DFT results

## DB_As (back bonds to two Ga) near the interface between Al2O3 and (001)-oriented GaAs with As termination, 0.7 Å into the GaAs from interface 1, the upper As-terminated (001) face of GaAs against Al2O3, total charge +1, reaction: As-H + H on an anion → bare As + H2
DFT-r2SCAN results
remark: one path at one site in one model; the bonds that change differ from those named; not checked against measurements
E_initial w.r.t. isolated dangling bond (q = 0) + H2(g) + hole at the GaAs VB edge: 1.33 eV
saddle-point energy referenced to the lone neutral dangling bond, a free H2 molecule and a hole at the GaAs VBM: 1.47 eV
energy of the final configuration relative to an isolated uncharged dangling bond, H2 in vacuum and a hole at the valence-band maximum of GaAs: -0.66 eV

## 2-atom iridium nucleus on the clean α-MoO3(010) surface, lowest-energy 3D or upright configuration
r²SCAN+rVV10 results
remark: an atom lies within the surface
min. d(Ir–Ir), intracluster: 2.31 Å
shortest distance to a surface O atom: 1.85 Å
cluster charge by Bader (QTAIM) partitioning: 1.38 e
μ_spin(cluster), Hirshfeld: 0.0 μB
binding energy of the cluster to the surface, relative to the free cluster in the same frozen geometry (positive if bound): 3.40 eV

## Br atom transfer from adsorbed Al(C2H5)Br to the Al-terminated Al3Ta(110) surface, leaving Al(C2H5)*
RPBE//rev-vdW-DF2 results
remark: this method puts whole depositions too far uphill
reaction energy E_rxn, non-interacting separate adsorbates: 0.30 eV

## the gas-phase reaction GaH2(OiPr) → GaH2(OH) + propene
PBE0-D3(BJ) results
absolute wavenumber of the transition state's imaginary normal mode: 1828 cm-1
internuclear distance of the partially broken C-H bond in the activated complex: 1.381 Å
internuclear distance of the partially broken O-C bond in the activated complex: 1.914 Å
length of the incipient O-H bond at the first-order saddle point: 1.257 Å

## alpha-quartz SiO2 (P3221, No. 154), pair made of Ge substituting for Si and Ga substituting for Si, charge -1, atom: Ga with 4 O at 1.81 to 1.83 Å, part of the defect
DFT-r2SCAN results
ground-state Bader charge of Ga: 1.99 e

## germanium interstitial in amorphous W2N, seeded in the largest open-volume sites and relaxed, site-averaged
DFT-r2SCAN results
remark: this method missed its lab check; a learned potential made the glass; the glass settled further at some sites; single hops understate the barrier to diffusion
migration barrier of the lowest-energy single hop, relative to its starting site: 1.81 eV
formation energy of the saddle-point configuration of the lowest-barrier hop, with μ_Ge = E(bulk Ge): 2.54 eV

## B-Nb2O5 (C2/c, No. 15), Cr substituting for Nb
DD-RSH-CAM results
remark: a charge may not be stable; this method missed its lab check
lowest thermodynamically stable charge state: -3 e

## gaseous SiCl3SiHCl
ωB97M-V//ωB97X-D3(BJ) results
remark: not checked against measurements
adiabatic ionisation potential (AIP) for forming the rearranged cation: 7.43 eV

## cubic ZrN
r²SCAN+rVV10//rev-vdW-DF2 results
remark: not checked against measurements
enthalpy of formation at 298 K from solid Zr and N2 gas at 1 bar (harmonic approximation): -2.029 eV per atom

## Mo(OH)* → Mo* + OH* on the Mo(111) surface
harmonic transition-state theory on rev-vdW-DF2 results
remark: this method missed its lab check on barriers
lg(k_fwd/s⁻¹) at 200 °C: 6.4
lg(k_fwd/s⁻¹) at 300 °C: 7.6
lg(k_fwd/s⁻¹) at 400 °C: 8.5
log10 of the backward rate constant in site⁻¹ s⁻¹ at 300 °C and unit coverages: 10.3

## near-interface N dangling bond back-bonded to two Si for Si3N4 on Si(001), 4.4 Å into the amorphous Si3N4 from interface 1, total charge 0, reaction: N• + H2 → N-H + H
r²SCAN+rVV10 results
remark: one path at one site in one model; the products have a lower arrangement; not checked against measurements
E_a,rev: 0.41 eV

## hydrogenated amorphous silicon carbonitride (a-SiCN:H, 21 at.% H, Si46N32C26H28 cell), reaction Si-C + HF → Si-F + H-C of one molecule with one Si-C bond, TS at a single typical site (before reaction: bond length 1.91 Å, Si under attack with 2 N and 2 C neighbors, departing C with 1 H and 3 Si at 97°, 112° and 127° to the bond)
r²SCAN+rVV10 results
remark: the glass is a bond-switching model
partial-Hessian imaginary frequency (remaining host atoms fixed): 268 cm-1
leaving-group distance d(Si–C_lg) at the attacked Si: 2.14 Å
Si···F separation of the attacked centre and the guest molecule's F: 2.05 Å
distance of the transferred hydrogen atom from the molecule's fluorine atom: 1.36 Å
r(leaving C···transferred H): 1.17 Å